DFT results

HSE predicts that Mn2Ru(CN)6 [P-31m] has a calculated band-gap energy of 4.54 eV.
r²SCAN gives TbInF₄ [P3m1] (remark: 4f levels left out) a calculated band-gap energy of 2.94 eV.
HSE predicts that W2Se3S [P63/mmc] has a calculated band-gap energy of 1.49 eV.
HSE gives K₂GaAlSn₄ [P2₁] a calculated band-gap energy of 0.94 eV.
HSE gives ThOs2P2 [P3221] a calculated band-gap energy of 0.65 eV.
HSE gives LiCuIn₂Te₄ [I4̄] a calculated band-gap energy of 1.58 eV.
HSE predicts that CsUO₃ [Pm3̄m] has a calculated band-gap energy of 3.69 eV.
HSE predicts that Ga₈Te₇Se₅ [P1] has a calculated band-gap energy of 1.48 eV.
r²SCAN+rVV10 gives NH₄In₄IBr₄ [P2₁/m] a calculated band-gap energy of 1.33 eV.
HSE predicts that PbAs₂Te₄ [Pnma] has a calculated band-gap energy of 0.50 eV.
HSE gives cadmium thioaluminate [Imma] a calculated band-gap energy of 3.56 eV. In experiments on CdAl2S4 (tetragonal, I-4), the band gap is 4.2 eV (approximate).
an optimally tuned hybrid with spin-orbit coupling gives TlCu₃In₆SiTe₁₃ [P1] a calculated band-gap energy of 1.46 eV.